1. CaGeTe2 (space group R-3m), light: 638, lifetime: 1, gap: HSE06, bands: semilocal: a photovoltaic cell's simulation (drift-diffusion, with HSE06's gap and AMSET on r2SCAN's bands) monochromatic cell efficiency η at 638 nm 60.3 %, Voc under 638 nm laser irradiation 1.45 V, Isc per watt of incident laser power at 638 nm 491 mA/W, FF (laser, λ = 638 nm) 85 %
2. InCdSbTe (space group R3m): a photovoltaic cell's simulation (drift-diffusion, with HSE06's gap and AMSET on r2SCAN's bands) monochromatic cell efficiency η at 638 nm 10.6 %, FF (laser, λ = 638 nm) 67 %, Isc per watt of incident laser power at 638 nm 444 mA/W, Voc under 638 nm laser irradiation 0.36 V
3. CdBe4Te5 (space group I-4m2): a photovoltaic cell's simulation (drift-diffusion, with HSE06's gap and AMSET on r2SCAN's bands) monochromatic cell efficiency η at 638 nm 0.00 %
4. PbCaTe2 (space group R-3m), light: 638, lifetime: 1, gap: HSE06, bands: semilocal: a photovoltaic cell's simulation (drift-diffusion, with HSE06's gap and AMSET on r2SCAN's bands) monochromatic cell efficiency η at 638 nm 32.43 %, Voc under 638 nm laser irradiation 0.83 V, Isc per watt of incident laser power at 638 nm 486 mA/W, FF (laser, λ = 638 nm) 81 %
5. BeGeAs2 (space group I-42d): a photovoltaic cell's simulation (drift-diffusion, with HSE06's gap and AMSET on r2SCAN's bands) monochromatic cell efficiency η at 638 nm 0.86 %, FF (laser, λ = 638 nm) 66 %, Isc per watt of incident laser power at 638 nm 26 mA/W, Voc under 638 nm laser irradiation 0.51 V
6. BiSe2 (space group C2/m): a photovoltaic cell's simulation (drift-diffusion, with HSE06's gap and AMSET on r2SCAN's bands) monochromatic cell efficiency η at 638 nm 16.6 %, FF (laser, λ = 638 nm) 71 %, Isc per watt of incident laser power at 638 nm 513 mA/W, Voc under 638 nm laser irradiation 0.46 V
7. ordered CuIn0.5Al0.5Se2 (space group I-4): a photovoltaic cell's simulation (drift-diffusion, with HSE06's gap and AMSET on r2SCAN's bands) monochromatic cell efficiency η at 638 nm 44.3 %, FF (laser, λ = 638 nm) 83 %, Isc per watt of incident laser power at 638 nm 502 mA/W, Voc under 638 nm laser irradiation 1.07 V
8. SiTe (space group Cmc21): a photovoltaic cell's simulation (drift-diffusion, with HSE06's gap and AMSET on r2SCAN's bands) monochromatic cell efficiency η at 638 nm 20.36 %, FF (laser, λ = 638 nm) 75 %, Isc per watt of incident laser power at 638 nm 505 mA/W, Voc under 638 nm laser irradiation 0.54 V
9. HgBi2O5 (space group Pbca): a photovoltaic cell's simulation (drift-diffusion, with HSE06's gap and AMSET on r2SCAN's bands) monochromatic cell efficiency η at 638 nm 22.6 %, FF (laser, λ = 638 nm) 64 %, Isc per watt of incident laser power at 638 nm 467 mA/W, Voc under 638 nm laser irradiation 0.75 V
10. InBi2Se4I (space group C2/m), light: 638, lifetime: 1, gap: HSE06, bands: semilocal, shift: -0.088: a photovoltaic cell's simulation (drift-diffusion from r2SCAN+rVV10 and HSE06, with an input set by hand) (remark: with an input set by hand) monochromatic cell efficiency η at 638 nm 25.7 %, Voc under 638 nm laser irradiation 0.76 V, Isc per watt of incident laser power at 638 nm 465 mA/W, FF (laser, λ = 638 nm) 73 %
11. tetragonal InTlTe2: a photovoltaic cell's simulation (drift-diffusion, with HSE06's gap and AMSET on r2SCAN's bands) monochromatic cell efficiency η at 638 nm 16.74 %, FF (laser, λ = 638 nm) 72 %, Isc per watt of incident laser power at 638 nm 500 mA/W, Voc under 638 nm laser irradiation 0.47 V
12. InGeTe3 (space group R-3), light: 638, lifetime: 1, gap: HSE06, bands: semilocal: a photovoltaic cell's simulation (drift-diffusion, with HSE06's gap and AMSET on r2SCAN's bands) monochromatic cell efficiency η at 638 nm 24.64 %, Voc under 638 nm laser irradiation 0.63 V, Isc per watt of incident laser power at 638 nm 507 mA/W, FF (laser, λ = 638 nm) 77 %
13. SnSr2 (space group Pnma): a photovoltaic cell's simulation (drift-diffusion, with HSE06's gap and AMSET on r2SCAN's bands) monochromatic cell efficiency η at 638 nm 6.71 %, FF (laser, λ = 638 nm) 57 %, Isc per watt of incident laser power at 638 nm 514 mA/W, Voc under 638 nm laser irradiation 0.23 V